Simulation summary

compound; system; functional; remark; thermodynamic threshold (T = 0 K) [eV]
dissociative attachment process e + AlI3 → I⁻ + AlI2 in the gas phase; -; ωB97M-V//ωB97X-D3(BJ); not checked against measurements; 0.38
gas-phase dissociative electron attachment e⁻ + GaCl2(NEt2) → GaCl2⁻ + NEt2; -; r²SCAN-D4//ωB97X-D3(BJ); not checked against measurements; -0.07
gas-phase dissociative ionization e⁻ + IrCp(CO)(OH2) → IrCp(OH2)⁺ + CO + 2 e⁻; -; PBE0-D3(BJ)//ωB97X-D3(BJ); not checked against measurements; 8.70
gas-phase ion-pair formation e⁻ + Fe(dmbd)(CO)2 → Fe(dmbd)(CO)⁻ + CO⁺ + e⁻; dmbd: 2,3-dimethylbutadiene; ωB97M-V//ωB97X-D3(BJ); "not checked against measurements; a ground state's spin is unsure"; 14.56
the gas-phase dissociative ionization e⁻ + CBrI → CBr + I⁺ + 2 e⁻; -; PBE0-D3(BJ)//ωB97X-D3(BJ); -; 12.45
the gas-phase dissociative ionization e⁻ + nPrOH → nPr⁺ (rearranged) + OH + 2 e⁻; parent molecule: 1-propanol; B2GP-PLYP-D3(BJ)//ωB97X-D3(BJ); this method's mean absolute error is over its lab check's limit; 11.07
the gas-phase dissociative electron attachment e⁻ + NbF2Cl2 → NbF2Cl + Cl⁻; -; ωB97M-V//ωB97X-D3(BJ); not checked against measurements; 0.47
the gas-phase dissociative ionization e⁻ + InMe(NH2)2 → In(NH2)2 + CH3⁺ + 2 e⁻; -; r²SCAN-D4//ωB97X-D3(BJ); not checked against measurements; 12.55
the gas-phase dissociative ionization e⁻ + ZnCl2(NH3) → ZnCl2 + NH3⁺ + 2 e⁻; -; CCSD(T)//ωB97X-D3(BJ); not checked against measurements; 11.01
the gas-phase ion-pair formation e⁻ + MoO2Cl(NEtMe) → MoO2Cl⁻ + NEtMe⁺ (rearranged) + e⁻; -; r²SCAN-D4//ωB97X-D3(BJ); "not checked against measurements; a ground state's spin is unsure"; 6.66
reaction AlF(OH)2(g) + e⁻ → AlF(OH)⁺(g) + OH(g) + 2e⁻; -; CCSD(T)//ωB97X-D3(BJ); not checked against measurements; 13.44
the gas-phase dissociative electron attachment e⁻ + SnH3(NHMe) → SnH3⁻ + NHMe; -; r²SCAN-D4//ωB97X-D3(BJ); not checked against measurements; 0.70